Relaxed structures from a DFT study of these cases:
- bis(cyclopentadienyl)cobalt adsorbed on a full inhibitor layer of bis(dimethylamino)dimethylsilane (bound by SiMe2(NMe2)2 → SiC6H17N2* + ½ H2; 1.9 per nm²) on bare Ru(0001)
- the reaction CoCp2 → Co(C5H5)* + C5H5* (CoCp2 = bis(cyclopentadienyl)cobalt) at a full inhibitor layer of bis(dimethylamino)dimethylsilane (bound by SiMe2(NMe2)2 → SiC6H17N2* + ½ H2; 1.9 per nm²) on bare Ru(0001)
- the reaction CoCp2 → C10H9Co* + H* (by C-H scission; CoCp2 = bis(cyclopentadienyl)cobalt) at a full inhibitor layer of bis(dimethylamino)dimethylsilane (bound by SiMe2(NMe2)2 → SiC6H17N2* + ½ H2; 1.9 per nm²) on bare Ru(0001)
- the reaction [C6H17N2Si]* + CoCp2 → C5H5* + [C6H17N2Si]Co(C5H5)* (CoCp2 = bis(cyclopentadienyl)cobalt) at a full inhibitor layer of bis(dimethylamino)dimethylsilane (bound by SiMe2(NMe2)2 → SiC6H17N2* + ½ H2; 1.9 per nm²) on bare Ru(0001)
- bis(cyclopentadienyl)cobalt adsorbed on a full inhibitor layer of bis(dimethylamino)dimethylsilane (bound by SiMe2(NMe2)2 → SiC6H17N2* + ½ H2; 1.9 per nm²), less one molecule per cell, on bare Ru(0001)
- the reaction CoCp2 → C10H9Co* + H* (by C-H scission; CoCp2 = bis(cyclopentadienyl)cobalt) at a full inhibitor layer of bis(dimethylamino)dimethylsilane (bound by SiMe2(NMe2)2 → SiC6H17N2* + ½ H2; 1.9 per nm²), less one molecule per cell, on bare Ru(0001)

They can include metastable forms and reference structures, such as a clean host or a free molecule. Learned potentials proposed many of the starting structures, and made any amorphous part.

A slab (C28CoH61N6Ru100Si3, net moment 1 μB), relaxed in r2SCAN+rVV10 with the first 50 atoms held:
199
Lattice="13.485 0 0 -6.7425 11.6784 0 0 0 30" pbc="T T F"
Ru 0 1.557 6
Ru 2.697 1.557 6
Ru 5.394 1.557 6
Ru 8.091 1.557 6
Ru 10.788 1.557 6
Ru -1.349 3.893 6
Ru 1.348 3.893 6
Ru 4.045 3.893 6
Ru 6.742 3.893 6
Ru 9.439 3.893 6
Ru -2.697 6.229 6
Ru 0 6.229 6
Ru 2.697 6.229 6
Ru 5.394 6.229 6
Ru 8.091 6.229 6
Ru -4.046 8.564 6
Ru -1.349 8.564 6
Ru 1.348 8.564 6
Ru 4.045 8.564 6
Ru 6.742 8.564 6
Ru -5.394 10.9 6
Ru -2.697 10.9 6
Ru 0 10.9 6
Ru 2.697 10.9 6
Ru 5.394 10.9 6
Ru 1.348 0.779 8.126
Ru 4.045 0.779 8.126
Ru 6.742 0.779 8.126
Ru 9.439 0.779 8.126
Ru 12.136 0.779 8.126
Ru 0 3.114 8.126
Ru 2.697 3.114 8.126
Ru 5.394 3.114 8.126
Ru 8.091 3.114 8.126
Ru 10.788 3.114 8.126
Ru -1.349 5.45 8.126
Ru 1.348 5.45 8.126
Ru 4.045 5.45 8.126
Ru 6.742 5.45 8.126
Ru 9.439 5.45 8.126
Ru -2.697 7.786 8.126
Ru 0 7.786 8.126
Ru 2.697 7.786 8.126
Ru 5.394 7.786 8.126
Ru 8.091 7.786 8.126
Ru -4.046 10.121 8.126
Ru -1.349 10.121 8.126
Ru 1.348 10.121 8.126
Ru 4.045 10.121 8.126
Ru 6.742 10.121 8.126
Ru 2.691 1.555 10.247
Ru 5.394 1.56 10.247
Ru 8.085 1.556 10.238
Ru 2.704 6.22 10.25
Ru -1.351 8.581 10.215
Ru -5.399 10.905 10.237
Ru -0.012 10.898 10.249
Ru 2.698 10.901 10.244
Ru 5.394 10.902 10.245
Ru -0.01 1.561 10.271
Ru 10.801 1.559 10.251
Ru -1.342 3.882 10.252
Ru 1.344 3.886 10.264
Ru 4.058 3.891 10.258
Ru 6.73 3.9 10.274
Ru 9.445 3.893 10.25
Ru -2.701 6.232 10.261
Ru 0.004 6.231 10.255
Ru 5.398 6.218 10.252
Ru 8.086 6.225 10.25
Ru -4.044 8.561 10.259
Ru 1.348 8.559 10.259
Ru 4.042 8.565 10.258
Ru 6.744 8.568 10.251
Ru -2.685 10.902 10.251
Ru 4.044 0.744 12.285
Ru 6.747 0.741 12.286
Ru 1.391 0.774 12.283
Ru 9.399 0.761 12.264
Ru 2.679 3.093 12.276
Ru 8.099 3.106 12.267
Ru 10.734 3.113 12.339
Ru -1.359 5.441 12.283
Ru 1.353 5.474 12.277
Ru 9.442 5.471 12.282
Ru -2.704 7.795 12.339
Ru 0.004 7.786 12.325
Ru 2.682 7.797 12.297
Ru 5.385 7.825 12.276
Ru 8.116 7.816 12.281
Ru -4.085 10.147 12.289
Ru 1.385 10.134 12.296
Ru 4.028 10.084 12.289
Ru 6.761 10.094 12.281
Ru 12.128 0.731 12.368
Ru 0.013 3.126 12.407
Ru 5.404 3.087 12.376
Ru 4.016 5.465 12.352
Ru 6.77 5.486 12.38
Ru -1.345 10.12 12.392
C -1.331 8.683 14.006
H -0.46 7.911 14.158
H -2.265 8.047 14.244
C 10.378 2.99 14.46
H -1.454 5.036 14.491
C 3.846 5.581 14.502
N 12.102 0.576 14.639
H 3.315 2.867 14.599
N 5.411 3.052 14.642
N 6.769 5.719 14.65
H 5.681 7.566 14.603
H 0.722 0.332 14.674
H 9.509 2.382 14.736
N -0.212 3.306 14.722
H 7.45 7.718 14.701
H 4.254 10.455 14.721
H 10.002 0.234 14.834
H 4.193 1.343 14.816
H 7.47 2.563 14.818
H 0.279 5.356 14.776
H 8.856 5.883 14.831
H 3.789 6.623 14.834
H -3.709 9.963 14.813
H 6.541 10.525 14.843
H 6.352 1.202 14.867
H 10.225 3.984 14.888
H 2.928 5.107 14.858
C -0.559 4.704 15.046
C 6.586 7.132 15.047
C 4.167 2.404 15.095
H 8.228 4.252 15.09
H 1.423 9.58 15.143
H 0.754 11.193 15.087
C 4.208 11.47 15.146
C 6.572 11.585 15.136
H 1.413 2.045 15.225
C 6.504 2.235 15.197
Si 11.879 2.273 15.17
Si 5.332 4.777 15.178
H 1.738 3.775 15.292
C 8.035 5.3 15.275
C 0.998 3.008 15.507
H -4.042 11.504 15.605
Si -0.972 9.51 15.664
C 0.732 10.262 15.655
C -3.596 10.511 15.756
H -0.768 4.829 16.118
H 6.516 7.23 16.14
N -2.205 10.629 16.126
H 4.044 2.475 16.187
H 4.237 11.389 16.241
H 6.655 11.648 16.232
H 6.505 2.252 16.296
H 3.508 8.63 16.275
H 8.02 5.486 16.358
H -2.21 6.641 16.53
H -4.197 9.995 16.526
H 0.793 3.027 16.586
H 0.483 6.708 16.579
H 1.117 10.439 16.661
N -0.913 8.298 16.922
H -3.002 8.147 17.008
C 11.824 2.221 17.06
C 5.428 4.722 17.059
C -2.117 7.53 17.176
C 0.296 7.569 17.239
H 1.161 8.225 17.175
C 4.018 8.409 17.202
H 5.76 9.818 17.159
H 4.201 0.561 17.432
H 10.851 1.836 17.375
C -2.041 11.263 17.421
H -0.892 1.604 17.532
H -1.576 3.228 17.478
H 6.256 4.128 17.452
H 4.502 4.323 17.48
H 5.532 5.735 17.456
H -0.984 11.429 17.643
C 5.208 9.053 17.682
H 9.211 0.028 17.884
H 2.732 6.873 18.168
H -2.142 7.185 18.217
C 3.609 7.501 18.195
H -2.465 10.661 18.241
H 0.248 7.188 18.269
C 2.62 11.189 18.82
C 5.595 8.45 18.915
Co 3.697 9.41 19.038
H 0.848 9.843 18.959
C 4.568 7.548 19.27
C 1.763 10.226 19.387
H 11.307 0.376 19.537
H 6.447 8.724 19.517
C 3.742 11.376 19.706
H 4.516 6.966 20.178
C 2.391 9.758 20.585
C 3.568 10.533 20.823
H 2.005 8.985 21.233
H 4.248 10.419 21.652

A slab (C28CoH61N6Ru100Si3, net moment 1 μB), relaxed in r2SCAN+rVV10 with the first 50 atoms held:
199
Lattice="13.485 0 0 -6.7425 11.6784 0 0 0 30" pbc="T T F"
Ru 0 1.557 6
Ru 2.697 1.557 6
Ru 5.394 1.557 6
Ru 8.091 1.557 6
Ru 10.788 1.557 6
Ru -1.349 3.893 6
Ru 1.348 3.893 6
Ru 4.045 3.893 6
Ru 6.742 3.893 6
Ru 9.439 3.893 6
Ru -2.697 6.229 6
Ru 0 6.229 6
Ru 2.697 6.229 6
Ru 5.394 6.229 6
Ru 8.091 6.229 6
Ru -4.046 8.564 6
Ru -1.349 8.564 6
Ru 1.348 8.564 6
Ru 4.045 8.564 6
Ru 6.742 8.564 6
Ru -5.394 10.9 6
Ru -2.697 10.9 6
Ru 0 10.9 6
Ru 2.697 10.9 6
Ru 5.394 10.9 6
Ru 1.348 0.779 8.126
Ru 4.045 0.779 8.126
Ru 6.742 0.779 8.126
Ru 9.439 0.779 8.126
Ru 12.136 0.779 8.126
Ru 0 3.114 8.126
Ru 2.697 3.114 8.126
Ru 5.394 3.114 8.126
Ru 8.091 3.114 8.126
Ru 10.788 3.114 8.126
Ru -1.349 5.45 8.126
Ru 1.348 5.45 8.126
Ru 4.045 5.45 8.126
Ru 6.742 5.45 8.126
Ru 9.439 5.45 8.126
Ru -2.697 7.786 8.126
Ru 0 7.786 8.126
Ru 2.697 7.786 8.126
Ru 5.394 7.786 8.126
Ru 8.091 7.786 8.126
Ru -4.046 10.121 8.126
Ru -1.349 10.121 8.126
Ru 1.348 10.121 8.126
Ru 4.045 10.121 8.126
Ru 6.742 10.121 8.126
Ru 2.691 1.555 10.248
Ru 5.394 1.56 10.247
Ru 8.085 1.556 10.238
Ru 9.444 3.893 10.25
Ru 2.705 6.22 10.249
Ru -1.351 8.58 10.215
Ru -5.399 10.906 10.237
Ru -0.012 10.897 10.25
Ru 2.698 10.901 10.244
Ru 5.394 10.902 10.245
Ru -0.01 1.562 10.272
Ru 10.801 1.559 10.251
Ru -1.342 3.881 10.252
Ru 1.344 3.886 10.264
Ru 4.058 3.891 10.258
Ru 6.73 3.899 10.275
Ru -2.701 6.233 10.261
Ru 0.004 6.23 10.254
Ru 5.398 6.218 10.252
Ru 8.086 6.225 10.251
Ru -4.043 8.561 10.26
Ru 1.348 8.56 10.258
Ru 4.042 8.565 10.257
Ru 6.744 8.568 10.251
Ru -2.685 10.902 10.251
Ru 4.044 0.744 12.285
Ru 6.747 0.742 12.286
Ru 1.391 0.774 12.283
Ru 9.399 0.76 12.265
Ru 2.678 3.092 12.276
Ru 8.098 3.105 12.268
Ru 10.733 3.112 12.338
Ru -1.357 5.44 12.283
Ru 1.354 5.474 12.276
Ru 9.442 5.471 12.283
Ru -2.705 7.795 12.34
Ru 0.005 7.786 12.324
Ru 2.682 7.796 12.295
Ru 5.384 7.826 12.275
Ru 8.115 7.816 12.281
Ru -4.084 10.147 12.289
Ru 1.385 10.134 12.296
Ru 4.028 10.083 12.289
Ru 6.761 10.094 12.281
Ru 12.128 0.73 12.37
Ru 0.012 3.128 12.408
Ru 5.402 3.086 12.377
Ru 4.016 5.466 12.352
Ru 6.77 5.487 12.381
Ru -1.345 10.119 12.393
C -1.331 8.681 14.004
H -0.459 7.907 14.155
H -2.266 8.042 14.239
C 10.371 2.983 14.458
H -1.478 5.037 14.469
C 3.848 5.587 14.502
N 12.107 0.578 14.639
H 3.314 2.869 14.611
N 5.41 3.055 14.643
N 6.77 5.722 14.649
H 5.684 7.571 14.602
H 0.728 0.348 14.674
H 9.506 2.37 14.734
N -0.222 3.318 14.719
H 7.453 7.72 14.699
H 4.272 10.45 14.726
H 10.009 0.222 14.836
H 4.193 1.346 14.823
H 7.469 2.562 14.808
H 0.251 5.375 14.778
H 8.859 5.875 14.824
H 3.795 6.63 14.833
H -3.709 9.953 14.807
H 6.558 10.535 14.845
H 6.349 1.204 14.868
H 10.212 3.975 14.888
H 2.928 5.118 14.86
C -0.585 4.715 15.035
C 6.589 7.136 15.046
C 4.167 2.406 15.102
H 8.221 4.251 15.102
H 1.422 9.573 15.141
H 0.745 11.182 15.098
C 4.219 11.465 15.149
C 6.582 11.594 15.137
C 6.505 2.238 15.195
Si 11.877 2.275 15.168
Si 5.332 4.781 15.178
H 1.403 2.067 15.251
H 1.73 3.798 15.271
C 8.035 5.303 15.276
C 0.99 3.038 15.508
H -4.037 11.498 15.592
Si -0.974 9.494 15.669
C 0.729 10.248 15.661
C -3.598 10.503 15.748
H -0.812 4.839 16.103
H 6.52 7.234 16.138
N -2.209 10.613 16.128
H 4.052 2.477 16.195
H 4.249 11.386 16.245
H 6.663 11.66 16.233
H 6.513 2.259 16.294
H 3.51 8.636 16.295
H 8.023 5.5 16.357
H -4.207 9.992 16.516
H 0.787 3.085 16.586
H -2.23 6.616 16.676
H 0.412 6.62 16.749
H 1.119 10.422 16.666
N -0.918 8.284 16.926
H -3.008 8.166 17.02
C 11.827 2.225 17.058
C 5.43 4.727 17.059
H 1.162 8.18 17.103
C -2.13 7.556 17.243
C 4.025 8.41 17.217
H 5.772 9.811 17.175
C 0.282 7.568 17.293
H 4.193 0.547 17.431
H 10.863 1.819 17.376
H 6.258 4.131 17.45
C -2.051 11.248 17.424
H -0.875 1.627 17.53
H -1.595 3.234 17.473
H 4.504 4.33 17.482
H 5.538 5.739 17.455
C 5.216 9.047 17.697
H -0.995 11.409 17.652
H 9.221 0.036 17.9
H 2.729 6.888 18.195
C 3.61 7.509 18.218
H -2.484 10.647 18.24
H -2.161 7.3 18.31
H 0.272 7.328 18.366
C 2.632 11.2 18.836
C 5.604 8.437 18.93
H 0.876 9.837 18.972
Co 3.715 9.411 19.056
C 4.582 7.533 19.283
C 1.789 10.226 19.399
H 11.326 0.377 19.544
H 6.46 8.705 19.53
C 3.761 11.377 19.715
H 4.53 6.949 20.189
C 2.414 9.768 20.608
C 3.585 10.544 20.843
H 2.028 8.997 21.258
H 4.267 10.436 21.671

A slab (C28CoH61N6Ru100Si3, net moment 1.1 μB), relaxed in r2SCAN+rVV10 with the first 50 atoms held:
199
Lattice="13.485 0 0 -6.7425 11.6784 0 0 0 30" pbc="T T F"
Ru 0 1.557 6
Ru 2.697 1.557 6
Ru 5.394 1.557 6
Ru 8.091 1.557 6
Ru 10.788 1.557 6
Ru -1.349 3.893 6
Ru 1.348 3.893 6
Ru 4.045 3.893 6
Ru 6.742 3.893 6
Ru 9.439 3.893 6
Ru -2.697 6.229 6
Ru 0 6.229 6
Ru 2.697 6.229 6
Ru 5.394 6.229 6
Ru 8.091 6.229 6
Ru -4.046 8.564 6
Ru -1.349 8.564 6
Ru 1.348 8.564 6
Ru 4.045 8.564 6
Ru 6.742 8.564 6
Ru -5.394 10.9 6
Ru -2.697 10.9 6
Ru 0 10.9 6
Ru 2.697 10.9 6
Ru 5.394 10.9 6
Ru 1.348 0.779 8.126
Ru 4.045 0.779 8.126
Ru 6.742 0.779 8.126
Ru 9.439 0.779 8.126
Ru 12.136 0.779 8.126
Ru 0 3.114 8.126
Ru 2.697 3.114 8.126
Ru 5.394 3.114 8.126
Ru 8.091 3.114 8.126
Ru 10.788 3.114 8.126
Ru -1.349 5.45 8.126
Ru 1.348 5.45 8.126
Ru 4.045 5.45 8.126
Ru 6.742 5.45 8.126
Ru 9.439 5.45 8.126
Ru -2.697 7.786 8.126
Ru 0 7.786 8.126
Ru 2.697 7.786 8.126
Ru 5.394 7.786 8.126
Ru 8.091 7.786 8.126
Ru -4.046 10.121 8.126
Ru -1.349 10.121 8.126
Ru 1.348 10.121 8.126
Ru 4.045 10.121 8.126
Ru 6.742 10.121 8.126
Ru 2.692 1.56 10.234
Ru 8.092 1.555 10.235
Ru 10.802 1.566 10.246
Ru 1.346 3.89 10.25
Ru 2.703 6.222 10.248
Ru 5.403 6.221 10.241
Ru -4.056 8.555 10.248
Ru 1.352 8.564 10.248
Ru 4.043 8.567 10.246
Ru 6.741 8.559 10.24
Ru -5.392 10.905 10.237
Ru 2.692 10.889 10.235
Ru 5.39 10.912 10.245
Ru -0.006 1.566 10.266
Ru 5.399 1.557 10.252
Ru -1.342 3.88 10.258
Ru 4.06 3.891 10.252
Ru 6.734 3.905 10.269
Ru 9.447 3.889 10.251
Ru -2.699 6.236 10.259
Ru -0.007 6.226 10.253
Ru 8.082 6.234 10.267
Ru -1.347 8.565 10.251
Ru -2.687 10.897 10.263
Ru 0.023 10.881 10.262
Ru 1.368 0.773 12.273
Ru 4.022 0.775 12.27
Ru 6.747 0.761 12.264
Ru 9.419 0.783 12.257
Ru 2.697 3.082 12.263
Ru 8.102 3.115 12.263
Ru 10.748 3.14 12.346
Ru 4.014 5.449 12.326
Ru 9.433 5.437 12.275
Ru -1.337 5.468 12.278
Ru 1.342 5.477 12.268
Ru 0.013 7.756 12.287
Ru 2.699 7.794 12.283
Ru 5.354 7.8 12.295
Ru 4.023 10.085 12.27
Ru -4.039 10.157 12.314
Ru -1.318 10.15 12.299
Ru 6.708 10.166 12.283
Ru 12.135 0.753 12.361
Ru 0.03 3.121 12.399
Ru 5.404 3.066 12.369
Ru 6.74 5.48 12.39
Ru -2.668 7.781 12.371
Ru 8.141 7.787 12.428
Ru 1.35 10.087 12.415
H 6.758 8.624 13.261
C -4.21 8.377 14.045
H 9.747 0.775 14.406
C 3.682 5.234 14.436
C 10.523 3.307 14.48
H -0.418 10.414 14.491
C 0.7 10.391 14.475
H -4.997 10.479 14.482
N 11.869 0.681 14.622
N 5.517 2.901 14.632
H 7.63 2.913 14.613
H 2.861 4.539 14.63
H 5.303 7.299 14.636
C -4.205 9.75 14.614
H 3.684 10.804 14.574
H 4.659 0.989 14.703
N -0.035 3.156 14.735
H 8.433 4.589 14.744
N 6.589 5.613 14.711
C -3.063 7.738 14.682
H 1.012 11.42 14.698
H 6.884 1.33 14.791
H 1.467 1.666 14.822
H 3.506 2.311 14.849
H 10.552 4.342 14.837
H -0.944 5.084 14.782
H -2.958 6.67 14.822
H 5.998 10.459 14.848
C 10.518 0.164 14.911
H 9.592 2.876 14.857
H 0.811 5.08 14.852
H 3.398 6.178 14.906
H -0.029 7.439 14.909
C 6.809 2.378 15.088
H 6.991 7.653 15.054
H 0.35 0.123 15.179
C 4.493 1.98 15.151
Si 11.909 2.38 15.184
C -0.081 4.559 15.2
Si 5.207 4.576 15.168
C 6.175 6.95 15.199
H 3.492 8.283 15.169
C 7.887 5.305 15.347
C 6.073 11.454 15.303
C 1.125 2.53 15.397
H 1.936 3.253 15.431
H 8.477 6.218 15.393
H 1.61 7.055 15.389
C -3.031 9.956 15.409
C -2.419 8.687 15.568
C 0.709 7.578 15.71
H -2.7 10.891 15.832
H 10.296 0.183 15.986
Si 1.063 9.387 16.005
H 4.667 9.179 16.109
H 4.549 1.89 16.246
H 6.916 2.439 16.182
H -1.537 8.508 16.157
C 3.716 8.634 16.181
H -0.113 4.62 16.298
H 5.92 6.921 16.264
H 6.218 0.081 16.433
H 0.905 2.24 16.433
H 7.773 4.911 16.365
H 5.841 11.374 16.374
Co -4.223 8.82 16.489
H 0.336 7.078 16.608
N 2.666 9.484 16.666
H 3.886 7.759 16.832
C 11.824 2.314 17.071
C 5.125 4.487 17.056
H 6.49 9 17.151
H 4.226 3.932 17.337
N 0.041 9.953 17.3
H 10.84 1.942 17.369
C -0.498 11.282 17.41
H -1.576 3.323 17.484
H 5.973 3.998 17.541
H 5.02 5.48 17.5
H -0.915 1.69 17.568
C 7.478 8.912 17.574
H 7.771 6.701 17.721
H 3.947 10.709 17.802
H -1.524 11.268 17.805
C 8.153 7.696 17.878
C 3.01 10.141 17.903
H -5.397 11.05 17.857
C -5.171 9.999 17.968
H 6.835 0.248 18.088
H 2.227 10.838 18.202
C -4.055 8.024 18.397
H 0.567 8.304 18.491
C -3.962 9.454 18.459
C 0.004 9.237 18.557
H -3.292 7.327 18.708
H 3.164 9.426 18.727
H -1.026 8.988 18.849
H -3.105 10.014 18.798
H 0.443 9.824 19.378

A slab (C28CoH61N6Ru100Si3, net moment 1.1 μB), relaxed in r2SCAN+rVV10 with the first 50 atoms held:
199
Lattice="13.485 0 0 -6.7425 11.6784 0 0 0 30" pbc="T T F"
Ru 0 1.557 6
Ru 2.697 1.557 6
Ru 5.394 1.557 6
Ru 8.091 1.557 6
Ru 10.788 1.557 6
Ru -1.349 3.893 6
Ru 1.348 3.893 6
Ru 4.045 3.893 6
Ru 6.742 3.893 6
Ru 9.439 3.893 6
Ru -2.697 6.229 6
Ru 0 6.229 6
Ru 2.697 6.229 6
Ru 5.394 6.229 6
Ru 8.091 6.229 6
Ru -4.046 8.564 6
Ru -1.349 8.564 6
Ru 1.348 8.564 6
Ru 4.045 8.564 6
Ru 6.742 8.564 6
Ru -5.394 10.9 6
Ru -2.697 10.9 6
Ru 0 10.9 6
Ru 2.697 10.9 6
Ru 5.394 10.9 6
Ru 1.348 0.779 8.126
Ru 4.045 0.779 8.126
Ru 6.742 0.779 8.126
Ru 9.439 0.779 8.126
Ru 12.136 0.779 8.126
Ru 0 3.114 8.126
Ru 2.697 3.114 8.126
Ru 5.394 3.114 8.126
Ru 8.091 3.114 8.126
Ru 10.788 3.114 8.126
Ru -1.349 5.45 8.126
Ru 1.348 5.45 8.126
Ru 4.045 5.45 8.126
Ru 6.742 5.45 8.126
Ru 9.439 5.45 8.126
Ru -2.697 7.786 8.126
Ru 0 7.786 8.126
Ru 2.697 7.786 8.126
Ru 5.394 7.786 8.126
Ru 8.091 7.786 8.126
Ru -4.046 10.121 8.126
Ru -1.349 10.121 8.126
Ru 1.348 10.121 8.126
Ru 4.045 10.121 8.126
Ru 6.742 10.121 8.126
Ru 2.693 1.558 10.24
Ru 8.09 1.555 10.24
Ru 10.801 1.563 10.245
Ru 1.345 3.888 10.249
Ru 2.701 6.223 10.246
Ru 5.402 6.217 10.239
Ru -4.054 8.556 10.247
Ru 1.354 8.566 10.247
Ru 6.744 8.561 10.237
Ru -5.391 10.907 10.237
Ru 2.69 10.893 10.226
Ru -0.008 1.565 10.272
Ru 5.398 1.556 10.257
Ru -1.342 3.879 10.256
Ru 4.062 3.891 10.253
Ru 6.735 3.905 10.27
Ru 9.446 3.886 10.251
Ru -2.699 6.238 10.258
Ru -0.009 6.224 10.251
Ru 8.08 6.229 10.262
Ru -1.353 8.566 10.256
Ru 4.044 8.565 10.251
Ru -2.689 10.897 10.267
Ru 0.023 10.882 10.255
Ru 5.393 10.914 10.258
Ru 1.359 0.777 12.279
Ru 4.015 0.78 12.274
Ru 6.752 0.763 12.269
Ru 9.42 0.782 12.264
Ru 2.703 3.08 12.264
Ru 8.099 3.117 12.267
Ru 10.751 3.15 12.336
Ru 4.001 5.445 12.314
Ru 9.428 5.436 12.273
Ru -1.34 5.471 12.275
Ru 1.339 5.479 12.265
Ru 0.009 7.745 12.281
Ru 2.672 7.788 12.284
Ru 5.385 7.792 12.287
Ru 4.014 10.093 12.283
Ru 6.719 10.142 12.282
Ru -4.049 10.151 12.316
Ru -1.3 10.15 12.317
Ru 12.128 0.77 12.377
Ru 0.028 3.125 12.398
Ru 5.41 3.071 12.372
Ru 6.738 5.49 12.383
Ru -2.682 7.784 12.374
Ru 8.108 7.808 12.36
Ru 1.344 10.083 12.399
H 5.366 9.388 13.34
C -4.348 8.448 14.024
H -0.724 10.18 14.343
C 0.395 10.381 14.325
H 9.676 0.922 14.367
C 3.627 5.207 14.412
C 10.525 3.423 14.457
H 5.152 7.282 14.508
H -5.175 10.53 14.475
N 5.54 2.957 14.648
H 7.641 3.101 14.64
H 2.868 4.436 14.578
C -4.368 9.818 14.597
H 3.557 10.933 14.615
H 0.489 11.455 14.551
N 11.793 0.761 14.654
N -0.026 3.172 14.735
N 6.54 5.689 14.677
C -3.198 7.82 14.673
H 4.765 1.011 14.763
H 7.013 1.478 14.85
H 1.433 1.634 14.805
H 3.554 2.279 14.847
H 10.589 4.466 14.786
H 8.453 4.794 14.77
H -0.877 5.124 14.812
H 0.878 5.071 14.848
H -3.091 6.752 14.812
H 6.838 7.774 14.836
C 10.415 0.299 14.914
H 9.584 3.03 14.852
H 3.253 6.113 14.896
H -0.264 7.474 14.851
H 3.283 8.295 15.006
H 5.858 10.528 15.007
C 6.858 2.52 15.125
C 6.067 7.039 15.065
C 4.55 2.006 15.179
Si 11.883 2.467 15.181
C -0.022 4.572 15.21
Si 5.179 4.63 15.153
H 0.236 0.17 15.302
H 1.4 7.113 15.265
C 1.112 2.499 15.391
H 1.945 3.196 15.44
C 7.832 5.459 15.362
C -3.22 10.027 15.433
C 5.945 11.539 15.41
H 8.352 6.409 15.45
C 0.507 7.628 15.618
C -2.593 8.766 15.588
H 4.48 9.177 15.93
Si 0.863 9.439 15.886
H -2.905 10.967 15.86
H 10.153 0.375 15.977
C 3.516 8.658 16.012
H 5.833 7.089 16.135
H 6.954 2.613 16.217
H -1.717 8.593 16.189
H 4.585 1.953 16.277
H -0.032 4.623 16.308
H 6.096 0.167 16.382
H 0.879 2.201 16.421
H 7.705 5.039 16.367
H 0.174 7.132 16.535
Co -4.409 8.888 16.501
N 2.489 9.544 16.484
H 5.68 11.526 16.475
H 3.663 7.791 16.68
C 5.095 4.601 17.042
C 11.779 2.455 17.069
H 6.292 9.111 17.146
N -0.102 10.019 17.215
H 4.214 4.028 17.343
C -0.624 11.351 17.349
H 10.825 2.014 17.372
H -1.712 3.483 17.44
H 4.954 5.609 17.44
H -0.919 1.915 17.599
H 5.957 4.165 17.552
C 7.278 9.015 17.576
H 3.812 10.699 17.642
H 7.537 6.802 17.75
C 2.849 10.176 17.732
H -1.649 11.344 17.747
H -5.565 11.145 17.838
C 7.935 7.793 17.895
H 6.72 0.296 18.037
C -5.357 10.092 17.962
H 2.098 10.905 18.032
C -4.274 8.106 18.428
H 0.42 8.353 18.386
C -0.125 9.295 18.467
C -4.16 9.533 18.472
H 2.963 9.446 18.55
H -3.527 7.4 18.757
H -1.154 9.062 18.776
H -3.297 10.086 18.809
H 0.34 9.871 19.282
